{"formula": "FeCo2AlC", "sg": "P4/mmm", "xc": "PBEsol", "lowest optical phonon at the zone centre (negative if imaginary) [cm⁻¹]": 182.0}
{"formula": "AuCuAl2Se4", "sg": "I-4", "xc": "HSE06", "lowest optical phonon at the zone centre (negative if imaginary) [cm⁻¹]": 25.68}
{"formula": "Pb3SnS2Se2", "sg": "Cmmm", "case": "at 6 GPa", "xc": "PBEsol", "volume [Å³ per atom]": 24.3}
{"formula": "ZnTe", "sg": "F-43m", "case": "+1.5% shear strain between [001] and [110]", "experimental value": "unstrained ZnTe (zincblende, F-43m): static permittivity 10.1 (single crystal, clamped)", "xc": "r²SCAN+D3(BJ)-ATM", "static permittivity": 10.3}
{"formula": "chalcopyrite silver indium ditelluride", "experimental value": "smallest direct gap 1.12 eV (300 K, absorption)", "xc": "HSE06", "computed smallest direct gap [eV]": 0.958}
{"formula": "VNa2KO4", "sg": "I-42m", "case": "at 2.5 gigapascals", "xc": "PBEsol", "remark": "without LO-TO splitting", "top optical phonon [cm⁻¹]": 828}
{"formula": "Sr2AgAl", "sg": "P4/mmm", "xc": "MS2", "mean Fermi velocity [10⁵ m/s]": 4.068}
{"formula": "Al6CuRu", "sg": "Fm-3m", "xc": "r2SCAN", "electron-phonon coupling constant λ": 0.357, "electrons' mean free path at 300 K [nm]": 8.356}
{"formula": "Mg2TiGa", "sg": "P4/mmm", "xc": "HSE06", "remark": "without LO-TO splitting", "top optical phonon [cm⁻¹]": 337}
{"formula": "AuPdCa2", "sg": "Fm-3m", "case": "+1% isotropic strain within the (110) plane", "xc": "SOGGA", "density of states within about 0.2 eV of the Fermi level [states/eV per atom]": 0.462, "mean Fermi velocity [10⁵ m/s]": 6.918, "energy relative to the unstrained cell [meV/atom]": 1.306, "mean in-plane stress, positive in tension [GPa]": 0.983}
{"formula": "AlB3P2As2", "sg": "P3m1", "case": "-1% isotropic strain within the (0001) plane", "xc": "r2SCAN", "strain normal to the (0001) plane [%]": 0.291}
{"formula": "Ba2Cu2O3", "sg": "C2/m", "xc": "PBEsol", "volume [Å³ per atom]": 20.5}
{"formula": "ZrLiCsF6", "sg": "P312", "xc": "r²SCAN+rVV10", "hole mass (harmonic mean over directions) [m_e]": 2.259}
{"formula": "AlV4C2P", "sg": "P-6m2", "xc": "PBEsol+DMFT", "computed band gap [eV]": 0.00}
{"formula": "Rh3Ta", "sg": "P63/mmc", "xc": "WC", "density of states within about 0.2 eV of the Fermi level [states/eV per atom]": 0.667}
{"formula": "In6ZrAl", "sg": "P4/mmm", "xc": "r2SCAN", "volume [Å³ per atom]": 22.9}